Simulation summary

With DFT-LDA, we obtain for MnPdGe in Pnma a spin-spiral twist rate from the generalised Bloch theorem of 155 ° per nm.

With LDA+U, we obtain for MnVSiO4 in Pnma a spin-spiral twist rate from the generalised Bloch theorem of 57 ° per nm.